Task: estimate the r²SCAN result for ZrGe [Pnma] (at 300 K).
Answer: Λ$_{median}$ of heat-carrying phonons 33 nm, v$_{median}$ of heat-carrying phonons 2.6 km/s and thermal-conductivity-weighted median phonon lifetime 12 ps

Task: estimate the r2SCAN+rVV10 result for orthorhombic MgCaSrAs$_2$ [Cmc2$_1$, #36] (temperature: 300 K).
Answer: Λ$_{median}$ of heat-carrying phonons 26 nm, v$_{median}$ of heat-carrying phonons 2.4 km/s and thermal-conductivity-weighted median phonon lifetime 9.1 ps

Q: What does r2SCAN+U give for monoclinic VSbP$_2$O$_8$ [P2$_1$/m, #11] (temperature: 300 K)?
A: The Λ$_{median}$ of heat-carrying phonons is 23 nm, the v$_{median}$ of heat-carrying phonons is 2.7 km/s and the thermal-conductivity-weighted median phonon lifetime is 8.4 ps.

Task: estimate the r2SCAN+U result for BiCoO(PO4) [P21/c] (at 600 K).
Answer: Λ$_{median}$ of heat-carrying phonons 11 nm, v$_{median}$ of heat-carrying phonons 2.3 km/s and thermal-conductivity-weighted median phonon lifetime 4.3 ps

Task: estimate the r2SCAN+rVV10 result for orthorhombic Ga2Se3 [Imm2] (at 600 K).
Answer: Λ$_{median}$ of heat-carrying phonons 20 nm, v$_{median}$ of heat-carrying phonons 1.9 km/s and thermal-conductivity-weighted median phonon lifetime 10 ps

Q: What does r2SCAN+rVV10 give for AlSiAsS [P3m1] (at 600 K)?
A: The Λ$_{median}$ of heat-carrying phonons is 76 nm, the v$_{median}$ of heat-carrying phonons is 3.3 km/s and the thermal-conductivity-weighted median phonon lifetime is 20 ps.

Q: What does r²SCAN give for cubic Pd$_6$DyNaO$_8$ [Pm-3, #200] (temperature: 600 K)?
A: The Λ$_{median}$ of heat-carrying phonons is 30 nm, the v$_{median}$ of heat-carrying phonons is 2.7 km/s and the thermal-conductivity-weighted median phonon lifetime is 11 ps.

Q: What does r2SCAN+rVV10 give for monoclinic vanadium trifluoride oxide [Pc, #7] (temperature: 300 K)?
A: The Λ$_{median}$ of heat-carrying phonons is 3.5 nm, the v$_{median}$ of heat-carrying phonons is 2.1 km/s and the thermal-conductivity-weighted median phonon lifetime is 1.6 ps.

Q: What does r2SCAN+U give for orthorhombic magnesium manganese(III) oxide [Imma, #74] (temperature: 600 K)?
A: The Λ$_{median}$ of heat-carrying phonons is 27 nm, the v$_{median}$ of heat-carrying phonons is 3.8 km/s and the thermal-conductivity-weighted median phonon lifetime is 6.3 ps.

Task: estimate the r2SCAN+U result for monoclinic UB$_4$O$_8$ [C2/c, #15] (temperature: 600 K).
Answer: Λ$_{median}$ of heat-carrying phonons 14 nm, v$_{median}$ of heat-carrying phonons 3.1 km/s and thermal-conductivity-weighted median phonon lifetime 6.5 ps

Task: estimate the r²SCAN result for tetragonal ZnHgS$_2$ [I-42d, #122] (temperature: 300 K).
Answer: Λ$_{median}$ of heat-carrying phonons 16 nm, v$_{median}$ of heat-carrying phonons 1.7 km/s and thermal-conductivity-weighted median phonon lifetime 11 ps

Q: What does r²SCAN give for orthorhombic DyAsSe [Pnma, #62] (temperature: 600 K)?
A: The Λ$_{median}$ of heat-carrying phonons is 8.6 nm, the v$_{median}$ of heat-carrying phonons is 2.0 km/s and the thermal-conductivity-weighted median phonon lifetime is 4.5 ps.

Q: What does r²SCAN give for Ruddlesden–Popper Sn$_2$Ba$_3$O$_7$ (temperature: 300 K)?
A: The Λ$_{median}$ of heat-carrying phonons is 35 nm, the v$_{median}$ of heat-carrying phonons is 2.9 km/s and the thermal-conductivity-weighted median phonon lifetime is 12 ps.

Q: What does r²SCAN give for α-tellurium(IV) oxide [P4$_1$2$_1$2, #92] (temperature: 600 K)?
A: The Λ$_{median}$ of heat-carrying phonons is 7.3 nm, the v$_{median}$ of heat-carrying phonons is 2.1 km/s and the thermal-conductivity-weighted median phonon lifetime is 3.6 ps.

Task: estimate the r²SCAN result for cubic Be$_3$Zn$_4$Si$_3$O$_{12}$S [P-43n, #218] (temperature: 300 K).
Answer: Λ$_{median}$ of heat-carrying phonons 270 nm, v$_{median}$ of heat-carrying phonons 3.6 km/s and thermal-conductivity-weighted median phonon lifetime 55 ps

Task: estimate the r²SCAN result for orthorhombic yttrium(III) fluoride [Cmcm, #63] (temperature: 600 K).
Answer: Λ$_{median}$ of heat-carrying phonons 4.4 nm, v$_{median}$ of heat-carrying phonons 3.1 km/s and thermal-conductivity-weighted median phonon lifetime 1.3 ps